DFT results

NiAl7 (space group Fm-3m), neutral Ni vacancy, 64-atom cell, Al-rich by LDA (remark: doubtful: it includes the strain energy of another functional's geometry) → formation enthalpy 0.48 eV
Ga4Al4P7As (space group R3m), neutral Al-on-Ga antisite (site 3 of 4), 48-atom cell, from the pure elements by r2SCAN → formation enthalpy -0.45 eV
tetragonal CaNb2Ir2 (space group I4/mmm), neutral Ca_Ir, supercell size: 25 atoms, reference: pure elements by r2SCAN → formation enthalpy 5.74 eV
rhombohedral Ru3PtGa4 (space group R-3m), neutral V_Ga (8-fold site), supercell size: 32 atoms, reference: pure elements by PBEsol (remark: doubtful) → formation enthalpy 2.65 eV
tetragonal MnPd5As (space group P4/mmm), neutral Mn_i, supercell size: 28 atoms, reference: pure elements by MS-B86bl (remark: doubtful: it includes the strain energy of another functional's geometry) → formation enthalpy -0.09 eV
BaCaZnSe3 (space group Cmcm), neutral Ca vacancy, 36-atom cell, from the pure elements by LDA (remark: doubtful: it includes the strain energy of another functional's geometry) → formation enthalpy 7.14 eV
HfFeIn5 (space group Pmmm), neutral Hf-on-Fe antisite, 28-atom cell, from the pure elements by r2SCAN+rVV10 (remark: doubtful: it includes the strain energy of another functional's geometry) → formation enthalpy 0.37 eV
Ba2GeTe5 (space group Cm), neutral Te vacancy (site 2 of 4), 32-atom cell, from the pure elements by HSE06 (remark: doubtful: it includes the strain energy of another functional's geometry) → formation enthalpy 0.13 eV
triclinic InGa5P3Sb3 (space group P1), neutral In_i, supercell size: 24 atoms, reference: pure elements by PET-OMat-S (machine-learned potential) → formation enthalpy 1.91 eV
tetragonal MgTl2SnTe4 (space group I-42m), neutral Sn_i, supercell size: 32 atoms, reference: pure elements by MS-B86bl (remark: doubtful: it includes the strain energy of another functional's geometry) → formation enthalpy 1.78 eV
rhombohedral Zn13Al2 (space group R-3m), neutral V_Zn (6-fold site), Al-rich environment, 30 atoms per supercell by LDA (remark: doubtful: it includes the strain energy of another functional's geometry) → formation enthalpy 0.67 eV
trigonal HfPd3Ga2 (space group P-3m1), neutral V_Ga (next to 3 Ga, 3 Hf and 8 Pd), supercell size: 36 atoms, reference: pure elements by PET-OMAD-S (machine-learned potential) → formation enthalpy 1.50 eV
trigonal PbPoMnO6 (space group P312), neutral O_i, supercell size: 27 atoms, reference: pure elements by PBEsol (remark: doubtful: it relaxed to a cell whose proportions differ from the given one's by over 8%) → formation enthalpy 2.07 eV
WSSe (space group Pm), neutral S vacancy (site 2 of 4), 24-atom cell, from the pure elements by rSCAN (remark: doubtful: it includes the strain energy of another functional's geometry) → formation enthalpy 3.36 eV
MgZn3SSe3 (space group P3m1), neutral Zn vacancy (next to 4 Se), 32-atom cell, from the pure elements by HSE06 (remark: doubtful: it includes the strain energy of another functional's geometry) → formation enthalpy 4.61 eV
tetragonal ScZrTi2P2 (space group I4mm), neutral Ti_i, supercell size: 30 atoms, reference: pure elements by HSE06 (remark: doubtful: it includes the strain energy of another functional's geometry) → formation enthalpy 5.86 eV
cubic Ni7Zn (space group Fm-3m), neutral O_i, Ni-rich environment, 32 atoms per supercell by vdW-DF2 (remark: doubtful: it includes the strain energy of another functional's geometry) → formation enthalpy 1.33 eV
trigonal NbVI6 (space group P-31m), neutral H_i, supercell size: 24 atoms, reference: pure elements by HSE06+D3(BJ) (remark: doubtful: it includes the strain energy of another functional's geometry) → formation enthalpy 2.12 eV
tetragonal Y2TiPd9 (space group P4/mmm), neutral V_Pd (site 4 of 4), supercell size: 24 atoms, reference: pure elements by HSE06 (remark: doubtful: it includes the strain energy of another functional's geometry) → formation enthalpy 2.03 eV
rhombohedral TaNb4C5 (space group R-3m), neutral V_Nb (site 2 of 2), supercell size: 40 atoms, reference: pure elements by r2SCAN+SOC → formation enthalpy 4.68 eV
orthorhombic HfTi2C (space group Cmmm), neutral V_Hf, supercell size: 36 atoms, reference: pure elements by r2SCAN → formation enthalpy 5.08 eV
WMoSe2Te2, neutral W_Mo in a sheet, supercell size: 36 atoms, reference: pure elements by PBEsol → formation enthalpy 0.52 eV
monoclinic Cd5ZnSe4Te2 (space group Cm), neutral V_Se (site 1 of 4), supercell size: 36 atoms, reference: pure elements by r2SCAN → formation enthalpy 3.05 eV
orthorhombic Hf5IrGa2 (space group Fmmm), neutral V_Ir, supercell size: 32 atoms, reference: pure elements by PBEsol → formation enthalpy 3.95 eV
orthorhombic W3ReS4Se4 (space group Pmm2), neutral S_Se (site 2 of 2), supercell size: 24 atoms, reference: pure elements by rVV10 → formation enthalpy -0.69 eV
tetragonal La3YGa4 (space group P4/mmm), neutral Ga_La (8-fold site), supercell size: 32 atoms, reference: pure elements by r2SCAN → formation enthalpy 1.40 eV
trigonal GaGeSb (space group P-3m1), neutral V_Ge, supercell size: 24 atoms, reference: pure elements by SevenNet-l3i5 (machine-learned potential) → formation enthalpy 0.96 eV
monoclinic InAlI4 (space group P21/m), neutral In_i, supercell size: 24 atoms, reference: pure elements by rVV10 (remark: doubtful) → formation enthalpy 1.10 eV
triclinic Hf4TaSSe9 (space group P1), neutral V_Se (site 5 of 9), supercell size: 30 atoms, reference: pure elements by HSE06+D3(BJ) (remark: doubtful: it includes the strain energy of another functional's geometry) → formation enthalpy 3.43 eV
tetragonal ZrPd12Bi3 (space group P4/mmm), neutral O_i, supercell size: 32 atoms, reference: pure elements by PBEsol → formation enthalpy -0.83 eV
monoclinic InGa7P7As (space group Cm), neutral As_i, supercell size: 32 atoms, reference: pure elements by r2SCAN+rVV10 (remark: doubtful: it includes the strain energy of another functional's geometry) → formation enthalpy 3.91 eV
orthorhombic TaNb2MoSe8 (space group Pmm2), neutral Mo_Se (site 4 of 4), supercell size: 24 atoms, reference: pure elements by vdW-DF2 (remark: doubtful: it includes the strain energy of another functional's geometry) → formation enthalpy 2.89 eV